{"compound": "NbPtSi", "space_group": "Pnma, No. 62", "system": "r²SCAN geometry, b < a < c setting", "method": "r2SCAN + Boltzmann transport with a constant relaxation time", "remark": "this method missed its lab check on Hall coefficients for a constant mean free path", "ordinary RH (B ∥ a, B → 0, 295 K) [×10⁻¹⁰ m³/C]": -2.78, "ordinary low-field Hall coefficient RH for B ∥ b at 295 K (negative for electrons) [×10⁻¹⁰ m³/C]": -6.62, "weak-field ordinary Hall constant at 295 K for a c-axis field (positive if hole-like) [×10⁻¹⁰ m³/C]": 1.97, "ordinary Hall coefficient R0 in the weak-field limit at 295 K, averaged over directions (negative for electron-like carriers) [×10⁻¹⁰ m³/C]": -2.47}
{"compound": "sinoite (disilicon dinitride oxide)", "system": "H_i-B_Si complex, charge +1, spin 1/2, about C1 symmetry, nucleus: Si with 1 O at 1.61 Å and 3 N at 1.69 to 1.80 Å, 1.8 Å from the atom with the most spin", "method": "HSE06", "remark": "the isotropic part lacks core polarization", "isotropic ²⁹Si hyperfine parameter A_iso [MHz]": 23.9, "²⁹Si anisotropic hyperfine parameter b (with A∥ = a + 2b) [MHz]": -0.22}
{"compound": "LuCd2", "space_group": "P6/mmm, No. 191", "method": "r2SCAN", "remark": "not checked against measurements; the phonons aren't converged; the lattice has imaginary phonons at 295 K in one or more functionals", "(ρ₀λ)_a, constant mean free path [×10⁻¹⁶ Ω m²]": 13.2, "resistivity–mean free path product for transport along c, constant-λ approximation [×10⁻¹⁶ Ω m²]": 7.57, "product of bulk resistivity and electron mean free path, averaged over current directions, with constant mean free path [×10⁻¹⁶ Ω m²]": 10.6}
{"compound": "amorphous Al2O3 on amorphous In3GaZn2O8", "system": "In atom (bonded to 5 O at 2.06 to 2.31 Å and 1 F at 2.27 Å; bonded to the added F; 6.6 Å into the amorphous In3GaZn2O8 from the interface) at an O vacancy with added 2 F (charge 0; 6.6 Å into the amorphous In3GaZn2O8 from the interface) in a stack", "method": "r2SCAN ΔSCF on HSE06 geometries", "remark": "atoms' shifts narrowly missed their lab check; one small model of the interface; includes a wider rearrangement of the stack", "In 3d core-level shift (CLS) referenced to the same atom in the defect-free cell [eV]": 0.41}
{"compound": "amorphous HfO2 with 6.7 OH per 100 Å² of surface", "system": "reaction [C2H5O]* + HfI4 → I* + [C2H5O]HfI3 at a full inhibitor layer of ethanol (bound by EtOH + OH* → C2H5O* + H2O; 5.9 per nm²), less one molecule per cell,, 1.19 nm² supercell, gas pressure 10 Pa", "method": "transition-state theory on ωB97M-V//r2SCAN+rVV10", "remark": "not checked against measurements; in the adsorbed product the ligand only bridges to the surface; one patch of a glass that a learned potential made; with estimated vibrations", "kB T² d ln k_des/dT for the gaseous product at 250 °C [eV]": 1.08, "log10 of the desorption rate constant of the gaseous product in s⁻¹ at 250 °C": 9.7}
{"compound": "Si(100)-(2×1), with one Cl on each dimer atom", "system": "etch step (*Si)2(*SiCl)Si• + F2(g) → (*Si)2(*SiCl)SiF + F(g) (the dangling bond taking F from F2), 1.18 nm² cell", "method": "HSE06-D3(BJ)//r2SCAN+rVV10", "remark": "not checked against measurements; its electronic state is in doubt; other bonds change too", "ΔE_rxn (separated reactants → adsorbed products, before desorption) [eV]": -7.41, "reaction energy of the product desorption step [eV]": 3.32}
{"compound": "macedonite (lead(II) titanate)", "system": "point defect H_O, Wyckoff 1b site, 1-fold coordinated by Ti, mean neighbour distance 1.76 Å", "method": "DD-RSH-CAM", "remark": "this method missed its lab check on levels", "emission FWHM at 300 K for hole capture in charge state 0 [eV]": 0.78}
{"compound": "aqueous cleavage of the Si-P bond of SiH2(OH)-PH2 (a cluster model of phosphorus-doped silicon) by OH⁻", "system": "microsolvated by 3 extra waters, 1 mol/L etchant, associative route", "method": "ωB97M-V/SMD//B3LYP-D4", "remark": "this method missed its lab check", "ΔEel(separated reactants → product complex) [kJ/mol]": -137.3}
{"compound": "gaseous Au(OH)", "system": "name: hydroxogold", "method": "r2SCAN-D4//ωB97X-D3(BJ)", "remark": "not checked against measurements", "vertical ionization potential [eV]": 9.87, "adiabatic ionization potential [eV]": 9.92, "vertical EA [eV]": 1.66, "electron affinity (adiabatic) [eV]": 1.76, "VDE (anion) [eV]": 1.99}
{"compound": "Ce-substituted Pbca HfO2 (antipolar orthorhombic), Ce/(all cations) = 6.25%", "system": "coherent with the (001) plane of the polar phase at -2% biaxial strain, in its own most stable orientation, one SQS supercell (Hf30Ce2O64)", "method": "PBEsol", "remark": "not checked against measurements", "relative energy (polar Pca2_1 film = 0) [meV per formula unit]": -41.2}
{"compound": "the reaction Al(CH3)ClF* → Al(CH3)Cl* + F* on Al-terminated RuAl(100)", "method": "r2SCAN+rVV10//rev-vdW-DF2", "remark": "the same calculation in rev-vdW-DF2 missed its lab check", "Ea from the adsorbed reactant [eV]": 1.21, "apparent activation energy relative to the gas-phase reactant [eV]": -1.33}
{"compound": "amorphous 2:1:3 indium-gallium-zinc oxide", "system": "Zn atom (bonded to 4 O at 1.98 to 2.08 Å), pristine, quenched model 1", "method": "r2SCAN with semicore states", "remark": "such values missed their lab check; a learned potential made the glass", "⁶⁷Zn NQCC (C_Q) [MHz]": 18.0}
{"compound": "bare Mo(110) slab", "system": "reaction SiMe(NMe2)3 → SiMe(NMe2)2* + NMe2* (SiMe(NMe2)3 = tris(dimethylamino)(methyl)silane), 1.12 nm² of surface per supercell", "method": "r2SCAN+rVV10", "remark": "not checked against measurements", "E(adsorbed products) − E(separated reactants), with the surface annealed [eV]": -3.50}
{"compound": "the gas-phase ion-pair formation e⁻ + ZrF(OH)3 → ZrF(OH)2⁺ + OH⁻ + e⁻", "method": "r2SCAN-D4//ωB97X-D3(BJ)", "remark": "not checked against measurements", "0 K thermochemical threshold energy [eV]": 10.47}
{"compound": "TiAl3 (titanium trialuminide)", "space_group": "I4/mmm, No. 139", "system": "point defect Au_Al, most favorable crystallographically distinct site, rich conditions limited only by the pure elements or spontaneous vacancies, no other intermetallics or compounds included", "method": "r2SCAN", "remark": "not checked against measurements", "defect formation energy of dissolved Au, Ti-rich chemical potentials, bulk Au reference [eV]": -0.38, "defect formation energy of dissolved Au, Al-rich chemical potentials, bulk Au reference [eV]": 0.20}
{"compound": "reaction TiI4* + Si* → TiI3* + SiI* on Si-terminated C54-TiSi2(111)", "method": "harmonic transition-state theory on r2SCAN+rVV10//rev-vdW-DF2", "remark": "the same calculation in rev-vdW-DF2 missed its lab check on barriers; the surface itself rearranges", "log10(kf/s⁻¹) at 200 °C, per site at unit coverages": 10.3, "log10(kf/s⁻¹) at 300 °C, per site at unit coverages": 10.7, "log10(kf/s⁻¹) at 400 °C, per site at unit coverages": 10.9}